1. V_O+NH near the interface of amorphous Al2O3 on amorphous InGaZnO4, 0.2 Å into the amorphous InGaZnO4 from interface 1: HSE06 (remark: one site in one model; the passivant doesn't stay bonded at the defect; includes a wider rearrangement of the stack; an unsure charge correction; this method missed its lab check) +6/+5 trap level above the valence band edge of amorphous InGaZnO4 1.38 eV
2. carbon on the oxygen site with added hydrogen near the interface of a-HfO2 on a-InGaZnO4, 3.1 Å into the amorphous InGaZnO4 from interface 1: HISS (remark: one site in one model; one charge is only metastable; the glass itself may hold the carrier; the passivant doesn't stay bonded at the defect; includes a wider rearrangement of the stack; its depth differs with its charge; the same calculation in HSE06 missed its lab check) +3/-1 trap level above the valence band edge of amorphous InGaZnO4 3.86 eV
3. carbon on the oxygen site with added hydrogen near the interface of a-SiO2 on a-InGaZnO4, 1.2 Å into the amorphous SiO2 from interface 1: HSE06 (remark: one site in one model; a metastable level; the passivant doesn't stay bonded at the defect; the defect moves or rebonds away from this site; a nearby site is lower; a lower state of another sort isn't counted; includes a wider rearrangement of the stack; an unsure charge correction; this method missed its lab check) +4/+3 trap level above the valence band edge of amorphous InGaZnO4 2.10 eV